Q: What does PBEsol ΔSCF on r2SCAN geometries give for the N–C complex (NO–CO) in α-Al2O3 [R-3c] (charge +3, atom: Al with 4 O at 1.74 to 1.96 Å, 1 N at 1.99 Å and 1 C at 2.22 Å, 2.0 Å from the defect) (remark: such values missed their lab check, which had only other elements)?
A: The Al 2p BE shift vs. pristine crystal is 1.50 eV.